First-principles data

[DFT-r2SCAN] ordered GaP0.5As0.5(11-20) surface (R3m, #160), slab thickness = 3.9 Å: electron affinity = 3.65 eV
[DFT-PBEsol] MgZn2S2Se(11-20) surface (P3m1, #156), slab thickness = 7.9 Å: electron affinity = 3.74 eV
[DFT-PBEsol] ordered Cd0.5Hg0.5S0.5Te0.5(11-20) surface (R3m, #160), slab thickness = 8.9 Å: electron affinity = 4.51 eV
[DFT-HSE06] α-cristobalite SiO2 (P41212), (001) surface, 5.3 Å film: electron affinity = 3.82 eV [lab value: SiO2 (amorphous): electron affinity 0.9 eV (300 K, approximate)]